[r2SCAN ΔSCF on r2SCAN+rVV10 geometries] α-cristobalite SiO2(101) with 4.9 single silanols per nm², C atom (in C7H12HfN; bonded to 3 H and N; C-N 1.45 Å) of the adsorbed product of the step O-Hf(C5H5)(NMe2)2* + H2 → O-HfH(C5H5)(NMe2)* + HNMe2 (earlier: HfCp(NMe2)3 binds at O-H and loses NMe2 as HNMe2), coverage 0.61 per nm² (remark: its lab check passed, but had no case like this; the product may have lower forms): C 1s core-level binding energy (CLBE, from the surface's pre-adsorption vacuum level, aligned to one measured peak) = 291.00 eV
[PBEsol ΔSCF on r2SCAN+rVV10 geometries] adsorbate-free Ir (111) facet, C atom (in C9H17N2Zr; bonded to H, 2 C and Zr; one of 5 alike) of reacted ZrCp(NMe2)3 (split into C9H17N2Zr (on Ir) and C2H6N (on Ir)), surface concentration Γ = 0.98 nm⁻² (remark: its lab check passed, but had no case like this; other products may be lower; a charge-transfer final state, so the main line may lie higher): binding energy of the C 1s photoemission line (zero at the Fermi level, calibrated using one measured line) = 284.70 eV
[HSE06 ΔSCF on r2SCAN+rVV10 geometries] hydroxylated α-Al2O3(0001) (15.3 bridging OH/nm²), C atom (in C2H7OSi; bonded to 3 H and Si; one of 2 alike) of the adsorbed product of the step O-SiMe2(NMe2)* + H2O → O-SiMe2(OH)* + HNMe2 (earlier: SiMe2(NMe2)2 binds at O-H and loses NMe2 as HNMe2), surface concentration Γ = 0.73 nm⁻² (remark: its lab check passed, but had no case like this; the product may have lower forms): C 1s core-level binding energy (CLBE, from the surface's pre-adsorption vacuum level, aligned to one measured peak) = 288.46 eV
[r2SCAN ΔSCF on r2SCAN+rVV10 geometries] dimerized Si(100) (2×1) with a monolayer of H, one on each dimer atom, C atom (in C5H5Ru; bonded to H, 2 C and Ru; one of 5 alike) of the adsorbed product of the step Si-H* + RuCp2 → Si-Ru(C5H5)* + CpH, surface concentration Γ = 0.85 nm⁻² (remark: its lab check passed, but had no case like this; the product may have lower forms; less sure, as electrons probably drifted into a level that the hole pulls down): C 1s core-level binding energy (CLBE, from the surface's pre-adsorption vacuum level, aligned to one measured peak) = 289.74 eV
[r2SCAN ΔSCF on r2SCAN+rVV10 geometries] bare W(110), C atom (bonded to H and 2 C) of intact adsorbed RuCp2, coverage 0.88 per nm² (remark: its lab check passed, but had no case like this; partly dissociated, with a bond stretched by over 18%): binding energy of the C 1s photoemission line (zero at the Fermi level, calibrated using one measured line) = 284.23 eV
[PBEsol ΔSCF on r2SCAN+rVV10 geometries] β-Si3N4(0001) with 6.0 NH2 and 6.0 NH per nm², C atom (in C2H9N2Si; bonded to 3 H and N; one of 2 alike) of the adsorbed product of the step N-SiH(NMe2)2* + NH3 → N-SiH(NH2)(NMe2)* + HNMe2 (earlier: SiH(NMe2)3 binds at N-H and loses NMe2 as HNMe2), coverage 0.67 per nm² (remark: its lab check passed, but had no case like this; the product may have lower forms): C 1s core-level binding energy (CLBE, from the surface's pre-adsorption vacuum level, aligned to one measured peak) = 289.92 eV
[PBEsol ΔSCF on r2SCAN+rVV10 geometries] bare Mo(110), C atom (bonded to H, 2 C and Ru; one of 3 alike) of intact adsorbed (2,4-dimethylpentadienyl)(ethylcyclopentadienyl)ruthenium, coverage 0.89 per nm² (remark: its lab check passed, but had no case like this; partly dissociated, with a bond stretched by over 18%): binding energy of the C 1s photoemission line (zero at the Fermi level, calibrated using one measured line) = 284.34 eV
[HSE06 ΔSCF on r2SCAN+rVV10 geometries] hydroxylated monoclinic HfO2(001) surface (7.6 bridging OH/nm²), C atom (in C9H24HfN3; bonded to 3 H and C; one of 3 alike) of the adsorbed product of the step O-H* + Hf(NEtMe)4 → O-Hf(NEtMe)3* + HNEtMe, surface concentration Γ = 0.95 nm⁻² (remark: its lab check passed, but had no case like this; the product may have lower forms): C 1s core-level binding energy (CLBE, from the surface's pre-adsorption vacuum level, aligned to one measured peak) = 289.75 eV
[PBEsol ΔSCF on r2SCAN+rVV10 geometries] clean surface of InGaZnO4 in the amorphous phase, C atom (in C2H6Al; bonded to 3 H and Al, and to Zn of the surface) of reacted AlMe3 (split into C2H6Al (on O and Zn) and CH3 (on In)), surface concentration Γ = 0.86 nm⁻² (remark: its lab check passed, but had no case like this; one small patch, and a learned potential made the glass; other products may be lower): C 1s core-level binding energy (CLBE, from the surface's pre-adsorption vacuum level, aligned to one measured peak) = 290.04 eV
[RPBE ΔSCF on r2SCAN+rVV10 geometries] adsorbate-free Ru (0001) facet, C atom (in C2H5N; bonded to 3 H and N) of the adsorbed product of the step NMe2* → MeN=CH2* + H* (earlier: NMe2 is adsorbed alone), surface concentration Γ = 0.99 nm⁻² (remark: its lab check passed, but had no case like this; the product may have lower forms): binding energy of the C 1s photoemission line (zero at the Fermi level, calibrated using one measured line) = 284.96 eV
[PBEsol ΔSCF on r2SCAN+rVV10 geometries] bare Rh(111), C atom (bonded to H, C and N, and to Rh of the surface; one of 2 alike) of intact adsorbed pyrrole, coverage 1.01 per nm² (remark: its lab check passed, but had no case like this): binding energy of the C 1s photoemission line (zero at the Fermi level, calibrated using one measured line) = 285.38 eV